DFT results

| Formula | Symmetry | Case | Functional | Remark | Result |
|---|---|---|---|---|---|
| (110) orthorhombic GaInAsSb surface | P222$_{1}$, no. 17 | film thickness 8.6 Å | DFT-HSE06 | - | electron affinity 3.61 eV |
| rhombohedral NiFe$_{3}$Mn | R3m, no. 160 | - | HSEsol | - | net moment 2.21 μB per atom |
| tetragonal SnAlAu$_{2}$Sr | P4/nmm, no. 129 | - | DFT-r2SCAN | doubtful: the k-mesh, or the interpolation on it, may be too coarse | lattice constant a 4.585 Å |
| tetragonal AlCo$_{2}$Mo | P4/mmm, no. 123 | - | DFT-PBEsol | - | energy of formation -0.32 eV per atom |